Computed values

Rh2Be2Zn (space group I4/mmm); r²SCAN; bulk elastic modulus 191 GPa
Ti3W (space group P21/m); r²SCAN; bulk elastic modulus 137 GPa